DFT results

Compound, Symmetry, System, Theory, Remark, Density of states within about 0.2 eV of the Fermi level [states/eV per atom]
CaScB₄, P6/mmm, -, SCAN+rVV10, -, 0.194
(110)-oriented Ta₃NbC surface, C2/m, film thickness 12.5 Å, DFT-PBEsol, -, 0.763
SrMgGaGe₂, I4̄m2, -, r2SCAN-L, -, 0.325
CaRuB, P4/nmm, "(101) surface, 10.6 Å film", DFT-r2SCAN, -, 0.472
CaCu₂Al, -, "(11-20) film, film thickness ~10 Å", DFT-HSE06, -, 0.419
(101̄0)-oriented Ti₅Ta surface, P6̄2m, film thickness 8.7 Å, DFT-HSE06, "doubtful: the cells may differ in a second way, such as a distortion that only some of them made, so their differences needn't come from the stated change", 1.016
In₂CoNiSb₂, -, "(11-20) film, approximately 9 Å thick, {110} in cubic notation", WC, -, 0.648
ZrTa₂N, P4/nmm, -, r2SCAN+SOC, -, 0.611
(100)-oriented Sr₂Ni₃ surface, Immm, film thickness 6.3 Å, DFT-HSE06, -, 0.581
(010)-oriented Pt₅Al surface, Cmmm, film thickness 17.5 Å, BEEF-vdW, -, 0.854
(112̄0)-oriented VTa₂NbC₄ surface, R3m, film thickness 7.7 Å, DFT-r2SCAN, -, 0.423
(101̄1)-oriented ScCo₆Ge₆ surface, P6/mmm, film thickness 7.5 Å, DFT (LDA), -, 0.837